First-principles data

compound; space group; case; functional; remark; result; experiment
Ga2CS; I-42d; (100) plane strained biaxially by -1.2%; r2SCAN+D4; -; computed band gap 1.95 eV; -
YTaC2; R-3m; -; TM; -; formation energy -0.61 eV/atom; -
Sn2Cd4SeTe5; P3m1; -; r²SCAN; doubtful; density of states within about 0.4 eV of the Fermi level 0.205 states/eV per atom; -
Pd3Cu; I4/mmm; -; MGGAC; -; mean Fermi velocity 2.448 10⁵ m/s; -
LuPd2Ge2; I4/mmm; -; PBEsol+SOC; -; density of states within about 0.2 eV of the Fermi level 0.515 states/eV per atom; -
Lu2Al2GaN5; R-3m; -1.2% uniaxial strain along [1-100]; PET-OMAD-S (machine-learned potential); -; "energy relative to the unstrained cell 1.904 meV/atom; uniaxial stress, positive in tension -5.085 GPa"; -
K2NaTa3O9; P-3m1; -; MACE-MPA-0+D3(BJ) (machine-learned potential); -; bulk modulus 185 GPa; -
CdInGaTe4; I-4; -; TASK; -; electron effective mass 0.44 m_e; -
YAuInAl4; P4/mmm; -; r²SCAN; -; density of states within about 0.2 eV of the Fermi level 0.283 states/eV per atom; -
Fe4Pt5; I4/mmm; -; r²SCAN; -; formation energy -0.25 eV/atom; -
BaRu2O6; P-31m; -; revTPSS; -; computed band gap 0.00 eV; -
lithium indium telluride; P-3m1; [11-20] axis strained uniaxially by -0.75%; GW (G0W0 from HSE06); -; computed smallest direct gap 1.682 eV; unstrained LiInTe2 (tetragonal, I-42d): band gap = 1.5 eV (direct)